Simulation summary

- Co₆TaW (P6̄m2), -3.6% (112̄0) biaxial strain, out-of-plane dimension fixed: MACE-MPA-0 (machine-learned potential) energy relative to the unstrained structure 61.76 meV/atom, mean in-plane stress σ_∥ (positive = tensile) -25.39 GPa
- MgZn4S4Se (R3m), +2.4% biaxial strain in the (0001) plane: HSE06 theoretical bandgap energy 2.86 eV